DFT results

r2SCAN+rVV10 gives trigonal La2Co3 in P-3m1 an absorption of a small sphere in water (400 to 700 nm) of 14 μm²/μm³ and an absorption of a small sphere in water (700 to 1350 nm) of 4.9 μm²/μm³. r2SCAN+SOC predicts that AlSCl in C2/m has a valence spin splitting of 0.00 meV, a valence spin splitting coefficient α of 0.00 eV Å, a conduction spin splitting of 0.00 meV and a conduction spin splitting coefficient α of 0.00 eV Å.